DFT results

[HSE06] hexagonal Nb₂BP in P6₃/mmc, no. 194: bulk elastic modulus = 226 GPa